{"formula": "anatase titanium dioxide", "case": "Bi substitutional on Ti, charge 0, spin 1/2, about D2d symmetry, nucleus: Ti with 6 O at 1.89 to 2.04 Å, 3.85 Å from the atom with the most spin, mean of 4 alike", "xc": "DFT-HSE06", "remark": "this charge is never the stable one", "⁴⁷Ti hyperfine matrix eigenvalue with the smallest absolute value [MHz]": 0.35, "intermediate-magnitude principal value of the ⁴⁷Ti hyperfine tensor [MHz]": -0.49, "principal titanium-47 hyperfine parameter of greatest magnitude [MHz]": 1.22, "a_iso^core(⁴⁷Ti) [MHz]": 1.19}